First-principles data

compound  system  functional  remark  C_Q (e²qQ/h) of ¹⁷O [MHz]  η_Q
indium gallium oxide (amorphous, 2 In per 1 Ga)  O atom (bonded to 4 In; 2.94 Å from the defect) at an O vacancy holding one H (charge +1; as H on metal; the missing O was bonded to 4 In; nearest metals In at 2.0 Å, In at 2.2 Å, In at 2.3 Å, In at 2.6 Å and In at 3.6 Å)  r²SCAN  such values missed their lab check; a learned potential made the glass  -1.86  0.81